DFT-r2SCAN predicts that Cu2HgSiS4 (Pmn21) has an average volume of copper atoms by Bader partitioning of 13.8 Å³, an average volume of mercury atoms by Bader partitioning of 23.1 Å³, an average volume of silicon atoms by Bader partitioning of 6.1 Å³ and an average volume of sulfur atoms by Bader partitioning of 24.2 Å³.
DFT-r2SCAN predicts that CaPt$_3$O$_4$ (Pm-3n) has an average volume of calcium atoms by Bader partitioning of 11.0 Å³, an average volume of platinum atoms by Bader partitioning of 16.0 Å³ and an average volume of oxygen atoms by Bader partitioning of 9.7 Å³.
DFT-r2SCAN gives Sc2MnSi2 (P4/mbm) an average volume of scandium atoms by Bader partitioning of 11.4 Å³, an average volume of manganese atoms by Bader partitioning of 17.9 Å³ and an average volume of silicon atoms by Bader partitioning of 22.6 Å³.
DFT-r2SCAN predicts that Tl$_2$Cu$_2$SnS$_4$ (Ibam) has an average volume of thallium atoms by Bader partitioning of 29.0 Å³, an average volume of copper atoms by Bader partitioning of 13.5 Å³, an average volume of tin atoms by Bader partitioning of 17.4 Å³ and an average volume of sulfur atoms by Bader partitioning of 26.2 Å³.
r2SCAN+rVV10 gives RbTl$_2$In$_3$Br$_6$ (C2/m) an average volume of rubidium atoms by Bader partitioning of 28.6 Å³, an average volume of thallium atoms by Bader partitioning of 33.2 Å³, an average volume of indium atoms by Bader partitioning of 32.1 Å³ and an average volume of bromine atoms by Bader partitioning of 40.6 Å³.
DFT-r2SCAN gives MgHf$_4$In$_5$ (P4/mmm) an average volume of magnesium atoms by Bader partitioning of 7.4 Å³, an average volume of hafnium atoms by Bader partitioning of 18.7 Å³ and an average volume of indium atoms by Bader partitioning of 26.7 Å³.
r2SCAN+rVV10 predicts that C$_4$H$_{14}$Cl$_2$N$_2$O$_6$Zn (C2/c) has an average volume of nitrogen atoms by Bader partitioning of 12.7 Å³, an average volume of hydrogen atoms by Bader partitioning of 3.1 Å³, an average volume of zinc atoms by Bader partitioning of 11.4 Å³, an average volume of carbon atoms by Bader partitioning of 6.3 Å³, an average volume of oxygen atoms by Bader partitioning of 16.6 Å³ and an average volume of chlorine atoms by Bader partitioning of 31.6 Å³.
DFT-r2SCAN predicts that Na$_2$Hf(BO$_3$)$_2$ (R-3) has an average volume of sodium atoms by Bader partitioning of 8.4 Å³, an average volume of hafnium atoms by Bader partitioning of 9.9 Å³, an average volume of boron atoms by Bader partitioning of 1.6 Å³ and an average volume of oxygen atoms by Bader partitioning of 15.4 Å³.
DFT-r2SCAN predicts that Y$_2$Ru$_2$Si (C2/c) has an average volume of yttrium atoms by Bader partitioning of 15.8 Å³, an average volume of ruthenium atoms by Bader partitioning of 24.5 Å³ and an average volume of silicon atoms by Bader partitioning of 17.6 Å³.
DFT-r2SCAN gives BiRhGeO$_6$ (P-31c) an average volume of bismuth atoms by Bader partitioning of 17.1 Å³, an average volume of rhodium atoms by Bader partitioning of 10.3 Å³, an average volume of germanium atoms by Bader partitioning of 6.1 Å³ and an average volume of oxygen atoms by Bader partitioning of 12.6 Å³.
DFT-r2SCAN gives YFeSi$_2$ (P2$_1$/m) an average volume of yttrium atoms by Bader partitioning of 14.9 Å³, an average volume of iron atoms by Bader partitioning of 14.2 Å³ and an average volume of silicon atoms by Bader partitioning of 18.0 Å³.
r2SCAN+rVV10 gives RaSrI$_4$ (R-3m) an average volume of radium atoms by Bader partitioning of 33.1 Å³, an average volume of strontium atoms by Bader partitioning of 21.6 Å³ and an average volume of iodine atoms by Bader partitioning of 52.0 Å³.
r2SCAN+rVV10 gives Rb$_2$PtI$_5$ (Cmmm) an average volume of rubidium atoms by Bader partitioning of 30.7 Å³, an average volume of platinum atoms by Bader partitioning of 19.3 Å³ and an average volume of iodine atoms by Bader partitioning of 46.5 Å³.
r2SCAN+rVV10 gives C$_5$H$_6$ClN$_3$ (P2$_1$/c) an average volume of carbon atoms by Bader partitioning of 9.2 Å³, an average volume of hydrogen atoms by Bader partitioning of 4.7 Å³, an average volume of nitrogen atoms by Bader partitioning of 13.8 Å³ and an average volume of chlorine atoms by Bader partitioning of 27.7 Å³.
r2SCAN+U gives NiV11O18 (P1) an average volume of nickel atoms by Bader partitioning of 8.8 Å³, an average volume of vanadium atoms by Bader partitioning of 7.8 Å³ and an average volume of oxygen atoms by Bader partitioning of 11.6 Å³.
DFT-r2SCAN predicts that SrY$_3$(BO$_3$)$_4$ (R32) has an average volume of strontium atoms by Bader partitioning of 17.6 Å³, an average volume of yttrium atoms by Bader partitioning of 12.7 Å³, an average volume of boron atoms by Bader partitioning of 1.6 Å³ and an average volume of oxygen atoms by Bader partitioning of 16.4 Å³.